Calculated properties

formula  case  theory  remark  fixed-geometry +1 → 0 level above the valence-band edge of 4H-SiC [eV]  reorganisation energy released in charge state 0 after vertical charge transition from +1 [eV]  fixed-geometry 0 → +1 level above the valence-band edge of 4H-SiC [eV]  reorganisation energy released in charge state +1 after vertical charge transition from 0 [eV]  configuration coordinate displacement ΔQ for the +1/0 transition [amu^½ Å]
near-interface V_C at SiO2/4H-SiC(1-100)  interface 2, 5.6 Å deep in SiC (4H polytype), site with Si coordination number 4  HSE  one site in one model; this method missed its lab check  2.35  0.67  0.94  0.74  2.4